Calculated properties

compound; symmetry; case; theory; result
HP3-SiS2; -; Ga_Si; the study of a defect (r2SCAN, against HSE06's band edges, with one trapped carrier's self-interaction removed); ΔEf of the defect at midgap under optimal growth conditions for its formation 0.01 eV
Y3LaO6; Ia-3; Mg_i; the study of a defect (r2SCAN, against HSE06's band edges, with one trapped carrier's self-interaction removed); "ΔEf of the defect at midgap under optimal growth conditions for its formation -1.27 eV; formation energy of the interstitial with the Fermi level at midgap, referenced to the pure element -1.34 eV"
chalcopyrite MgGeAs2; -; Zn_Ge; the study of a defect (r2SCAN, against HSE06's band edges, with one trapped carrier's self-interaction removed); ΔEf of the defect at midgap under optimal growth conditions for its formation 1.27 eV
As2Te2Se; R-3m; Pb_As; the study of a defect (r2SCAN+rVV10, against HSE06's band edges); ΔEf of the defect at midgap under optimal growth conditions for its formation 0.50 eV
MgMo2O7; P21/c; interstitial Li; the study of a defect (r2SCAN, against HSE06's band edges, with one trapped carrier's self-interaction removed); "ΔEf of the defect at midgap under optimal growth conditions for its formation 0.29 eV; formation energy of the interstitial with the Fermi level at midgap, referenced to the pure element -3.14 eV"
C5H7ON3S·3H2O; P-1; Al_C; the study of a defect (r2SCAN+rVV10, against HSE06's band edges); ΔEf of the defect at midgap under optimal growth conditions for its formation 4.20 eV
Bi4As2Se3; P-3m1; Al_i; the study of a defect (r2SCAN+rVV10, against HSE06's band edges); "ΔEf of the defect at midgap under optimal growth conditions for its formation -0.02 eV; formation energy of the interstitial with the Fermi level at midgap, referenced to the pure element -1.55 eV"
PbS; Pnma; Br_S; the study of a defect (r2SCAN+rVV10, against HSE06's band edges); ΔEf of the defect at midgap under optimal growth conditions for its formation -0.17 eV
perovskite YLaO3; -; Zn_i; the study of a defect (r2SCAN, against HSE06's band edges); "ΔEf of the defect at midgap under optimal growth conditions for its formation 2.37 eV; formation energy of the interstitial with the Fermi level at midgap, referenced to the pure element 2.37 eV"
alpha-Si3N4; -; Cd_Si; the study of a defect (r2SCAN, against HSE06's band edges, with one trapped carrier's self-interaction removed); ΔEf of the defect at midgap under optimal growth conditions for its formation 4.30 eV
InSiTe3; P-31m; F_i; the study of a defect (r2SCAN+rVV10, against HSE06's band edges); "ΔEf of the defect at midgap under optimal growth conditions for its formation 1.42 eV; formation energy of the interstitial with the Fermi level at midgap, referenced to the pure element -2.72 eV"
LiNbO3-type ZnSnO3; R3c; interstitial Al; the study of a defect (r2SCAN, against HSE06's band edges); "ΔEf of the defect at midgap under optimal growth conditions for its formation -1.23 eV; formation energy of the interstitial with the Fermi level at midgap, referenced to the pure element -5.53 eV"
β-SnS; Cmcm; O_i; the study of a defect (r2SCAN+rVV10, against HSE06's band edges); "ΔEf of the defect at midgap under optimal growth conditions for its formation 1.35 eV; formation energy of the interstitial with the Fermi level at midgap, referenced to the pure element -1.39 eV"
AlGaSe3; Cc; Vac_Ga; the study of a defect (r2SCAN+rVV10, against HSE06's band edges, with one trapped carrier's self-interaction removed); ΔEf of the defect at midgap under optimal growth conditions for its formation 1.19 eV
ordered Mg0.5Cd0.5SiAs2; I-4; B_Si; the study of a defect (r2SCAN, against HSE06's band edges); ΔEf of the defect at midgap under optimal growth conditions for its formation 1.00 eV
Al5Bi3O12; Ia-3d; N_O; the study of a defect (r2SCAN, against HSE06's band edges, with one trapped carrier's self-interaction removed); ΔEf of the defect at midgap under optimal growth conditions for its formation 2.64 eV